Computed values

Calculations on ordered AlP0.5As0.5 (R3m) (+3% biaxial strain in the (0001) plane) with HSE06@PBE yield a calculated smallest direct gap of 2.385 eV.